DFT results

Compound & Space group & System & Functional & Theoretical band gap [eV] & experiment \\
\hline
BaSrFe2Rh2P4 & C222 & - & DFT-HSE06 & 0.0 & - \\
Zn3S2Te & I-4m2 & +3.6% biaxial strain in the (001) plane, other dimensions held & r2SCANh & 2.0 & - \\
CoGeSTe & Cm & - & DFT-HSE06 & 0.0 & - \\
Hf2CrN & R-3m & - & DFT-HSE06 & 0.0 & - \\
As2SSe2 & R-3m & biaxially strained by -1.5% in the (0001) plane & DFT (LDA) & 0.4 & unstrained As2SSe2 (amorphous): optical gap 1.62 eV (298 K, glass; edge at 15% transmission, 0.178 cm thick (absorption about 8 cm-1), optical transmission) \\
Mg8Te7O & P3m1 & - & DFT-HSE06 & 1.6 & - \\
ZnPdAu6 & I4/mmm & same cell size and shape as CdPdAu6 & SCAN & 0.0 & - \\
RuAl7 & P2/m & - & DFT-HSE06 & 0.0 & - \\